clean (111) surface of platinum, MoCl5 adsorbed on a full inhibitor layer of butylphosphonic acid (bound by BuPO3H2 → PC4H10O3* + ½ H2; 4.8 per nm²), less one molecule per cell,, 1.67 nm² cell by transition-state theory on r2SCAN+rVV10 (remark: not checked against measurements; the reference layer relaxed to a lower form; with estimated vibrations) → Arrhenius desorption activation energy of the intact molecule at 400 °C 2.01 eV, log10 of the prefactor of molecular desorption in s⁻¹ at 400 °C 18.2, log10[k_des,mol (s⁻¹)] at 250 °C -1.3, log10[k_des,mol (s⁻¹)] at 400 °C 3.1, log10[k_des,mol (s⁻¹)] at 550 °C 5.8
amorphous SiO2 with 4.1 OH per nm², reaction O-[C3H9Si]* + Ir(MeCp)(chd) → O-Ir(chd)* + [C3H9Si]MeCp (Ir(MeCp)(chd) = (1,3-cyclohexadiene)(methylcyclopentadienyl)iridium) at a full inhibitor layer of (dimethylamino)trimethylsilane (bound by SiMe3(NMe2) + H* → SiC3H9* + C2H7N; 2.8 per nm²), 1.45 nm² cell by optB88-vdW//r2SCAN+rVV10 (remark: not checked against measurements; from a constrained structure, not a true saddle; one patch of a glass that a learned potential made; the slab has a lower form) → ETS − E(separated reactants) 3.62 eV, ETS − EIS, with the adsorbed state as initial state (IS) 4.46 eV
clean (111) surface of copper, reaction Ru(tmm)(CO)3 → Ru(tmm)(CO)2* + CO* (Ru(tmm)(CO)3 = tricarbonyl(trimethylenemethane)ruthenium) at a full inhibitor layer of 2,2,6,6-tetramethyl-3,5-heptanedione (enol) (bound by Hthd → C11H19O2* + ½ H2; 1.3 per nm²), 1.48 nm² cell, gas at 10 Pa by transition-state theory on rev-vdW-DF2//r2SCAN+rVV10 (remark: not checked against measurements; from a constrained structure, not a true saddle; the inhibitors move aside, over an unknown barrier; the top may be a constrained point on the way into the layer; with estimated vibrations) → log10 k_fwd (k_fwd in s⁻¹, adsorbed reactant) at 250 °C 6.1
clean (0001) surface of ruthenium, reaction [C7H5O2]* + Ru(EtCp)2 → EtCp* + [C7H5O2]Ru(EtCp)* (Ru(EtCp)2 = bis(ethylcyclopentadienyl)ruthenium) at a full inhibitor layer of benzoic acid (bound by PhCOOH → C7H5O2* + ½ H2; 1.9 per nm²), 1.57 nm² cell by rev-vdW-DF2//r2SCAN+rVV10 (remark: not checked against measurements; from a constrained structure, not a true saddle; its electronic state is in doubt) → ETS − E(separated reactants) 3.74 eV, ETS − EIS, with the adsorbed state as initial state (IS) 4.57 eV
pristine (100) surface of TiN, reaction MoO2Cl2 → MoO2Cl* + Cl* at a full inhibitor layer of p-toluidine (bound by toluidine → C7H8N* + ½ H2; 5.6 per nm²), 1.78 nm² cell, gas at 10 Pa by transition-state theory on rev-vdW-DF2//r2SCAN+rVV10 (remark: not checked against measurements; from a constrained structure, not a true saddle; the final products' energy is unknown; the inhibitors move aside, over an unknown barrier; with estimated vibrations) → common logarithm of the net per-site reaction rate in s⁻¹ at 250 °C, competition from other reactions ignored -40.0, common logarithm of the net per-site reaction rate in s⁻¹ at 400 °C, competition from other reactions ignored -31.5, common logarithm of the net per-site reaction rate in s⁻¹ at 550 °C, competition from other reactions ignored -26.1
a-HfO₂ (6.7 OH/nm²), reaction SiH3(nBu) → SiH2(nBu)* + H* (with one of the surface's OH pulled off it and onto the Si in the product's settled form, so that the unit has no bond to the surface; SiH3(nBu) = butylsilane), 1.19 nm² cell by optB88-vdW//r2SCAN+rVV10 (remark: not checked against measurements; a product has no bond to the surface, and might desorb; one patch of a glass that a learned potential made) → ΔE_rxn (separated reactants → adsorbed products, surface annealed) -0.30 eV
disordered RuO2 layer on Ru(0001), with 3.8 OH per nm² (a model of ruthenium's native oxide), reaction O-H* + Ru(tmm)(CO)3 → O-Ru(CO)3(tmm·H)* (Ru(tmm)(CO)3 = tricarbonyl(trimethylenemethane)ruthenium) at a full inhibitor layer of bis(dimethylamino)dimethylsilane (bound by SiMe2(NMe2)2 + H* → SiC4H12N* + C2H7N; 1.9 per nm²), less one molecule per cell,, 1.57 nm² cell by rev-vdW-DF2//r2SCAN+rVV10 (remark: not checked against measurements; from a constrained structure, not a true saddle; its electronic state is in doubt; one patch of a glass that a learned potential made; the true top may be higher) → ETS − E(separated reactants) 0.23 eV, transition-state energy difference between the inhibited and uninhibited surfaces (inhibited − uninhibited, each at its best site) 0.13 eV
clean (110) surface of tungsten, reaction Mo(NtBu)2(NMe2)2 → Mo(NtBu)(NMe2)2* + NtBu* (Mo(NtBu)2(NMe2)2 = bis(tert-butylimido)bis(dimethylamido)molybdenum) at a full inhibitor layer of aniline (bound by aniline → C6H6N* + ½ H2; 2.7 per nm²), 1.48 nm² cell by rev-vdW-DF2//r2SCAN+rVV10 (remark: not checked against measurements; from a constrained structure, not a true saddle) → ETS − E(separated reactants) 4.24 eV, ETS − EIS, with the adsorbed state as initial state (IS) 5.15 eV, transition-state energy difference between the inhibited and uninhibited surfaces (inhibited − uninhibited, each at its best site) 8.69 eV
bare cubic TaN(100), distorted, reaction Mo(C6H6)2 → Mo(C6H6)* + C6H6*, 1.54 nm² cell by RPBE//r2SCAN+rVV10 (remark: r2SCAN+rVV10 missed its lab check on barriers; a lower, reacted state exists; a structure isn't fully relaxed; from a constrained structure, not a true saddle; its electronic state is in doubt; the ideal slab's distortion is peculiar to this cell) → ETS − EIS, with the adsorbed state as initial state (IS) -0.02 eV
amorphous MoO3 with 4.1 OH per nm² (a model of molybdenum's native oxide), carrying the product of MoOCl4 → MoOCl3* + Cl*, reaction MoOCl3* + H2 → MoHCl3(OH)*, 1.46 nm² cell by rev-vdW-DF2//r2SCAN+rVV10 (remark: not checked against measurements; one patch of a glass that a learned potential made; the precursor's own reaction is doubtful) → ETS − EIS, with the adsorbed state as initial state (IS) 2.19 eV, ETS − E(separated reactants) 2.17 eV, reaction energy with the products still adsorbed, referenced to the separated reactants 1.12 eV
a-Si₃N₄ slab terminated by NH₂ (4.3 nm⁻²) and NH (4.3 nm⁻²), reaction [C6H5O]* + HfCl4 → Cl* + [C6H5O]HfCl3 at a full inhibitor layer of phenol (bound by phenol → C6H5O* + H*; 1.7 per nm²), 1.16 nm² cell, gas at 10 Pa by transition-state theory on rev-vdW-DF2//r2SCAN+rVV10 (remark: not checked against measurements; its edge-sharing tetrahedra may be unusually reactive; one patch of a glass that a learned potential made; the slab has a lower form; with estimated vibrations) → log10 k_fwd (k_fwd in s⁻¹, adsorbed reactant) at 250 °C -6.0
Si(100)-(2×1) with two Cl per dimer, one on each dimer atom, reaction Hf(NEtMe)4 → Hf(NEtMe)3* + NEtMe* (opening one of the surface's Si-Si bonds; Hf(NEtMe)4 = tetrakis(ethylmethylamido)hafnium), 1.18 nm² cell, gas at 10 Pa by transition-state theory on optB88-vdW//r2SCAN+rVV10 (remark: r2SCAN+rVV10 missed its lab check on sticking probabilities; a higher saddle may lie on the way; a lower path may exist; an electron probably moves on adsorption; crowded by its periodic images; with estimated vibrations) → log10 k_fwd (k_fwd in s⁻¹, adsorbed reactant) at 250 °C -21.9